Within CCSD(T)//ωB97X-D3(BJ), the TiCl3 + I⁻ channel of DEA to gaseous TiCl3I (remark: not checked against measurements; some of this molecule's thresholds have a large triples correction) is found to have a 0 K thermochemical limit for the reaction of -0.45 eV.

L12 Pd3Sn (geometry optimized at the r²SCAN level) was studied in r²SCAN + SOC + Boltzmann transport with a constant mean free path (remark: the same calculation in r2SCAN missed its lab check), where its apparent carrier concentration from the magnitude of the mean Hall coefficient at 295 K equals 0.142 ×10²² cm⁻³ and its Hall-effect mobility at 295 K per nm of carrier mean free path equals 9.56 cm2/V·s.